Crystal	Space group	System	Method	Remark	Result
CaMgIn	P31m	neutral Ar interstitial, 27-atom cell	BLYP	-	DOS within ~0.4 eV of E$_F$ 0.531 states/eV per atom
LaTa$_2$Ir$_2$	I4/mmm, no. 139	Co substitutional on Ir ($\mathrm{Co_{Ir}}$), 1 out of 10	r²SCAN	-	DOS within ~0.4 eV of E$_F$ 0.590 states/eV per atom
Nb$_3$B$_2$	P4/mbm, no. 127	-	LDA	-	DOS within ~0.4 eV of E$_F$ 0.327 states/eV per atom
C14 TiCr2	P63/mmc	-	HSE06	-	DOS within ~0.4 eV of E$_F$ 0.433 states/eV per atom
MnCoZn$_2$	P4mm, no. 99	Li substitutional on Zn ($\mathrm{Li_{Zn}}$) (next to 4 Co and 8 Zn), 1 out of 16	r²SCAN	-	DOS within ~0.4 eV of E$_F$ 0.504 states/eV per atom; spin polarization near the Fermi level -27.67 %; net spin magnetization integrated over the cell 9.54 μ_B; maximum local spin moment 3.838 μ_B
YbCoIn$_5$	P4/mmm, no. 123	-	TM	doubtful	DOS within ~0.4 eV of E$_F$ 0.485 states/eV per atom
Hf$_4$ZnGa	P4/mcc, no. 124	-	r2SCAN+SOC	-	DOS within ~0.4 eV of E$_F$ 1.035 states/eV per atom
Zr$_2$VFe$_3$	P6$_3$/mmc, no. 194	Ta substitutional on vanadium ($\mathrm{Ta_{V}}$), 1 out of 6	PBEsol	-	DOS within ~0.4 eV of E$_F$ 1.154 states/eV per atom; spin polarization near the Fermi level -14.63 %; net spin magnetization integrated over the cell 13.67 μ_B; maximum local spin moment 1.147 μ_B